PBE+D4 predicts that diamond (C) ((111) biaxial strain, ε = -1.5%) has an energy difference ΔE with respect to the unstrained lattice of 10.38 meV/atom and an average in-plane normal stress (+ tensile, − compressive) of -20.26 GPa.
EAM (force field) gives Mo2Pt3Pd [Pmm2] (-1% biaxial strain in the (001) plane) an energy difference ΔE with respect to the unstrained lattice of 2.543 meV/atom and an average in-plane normal stress (+ tensile, − compressive) of -2.656 GPa.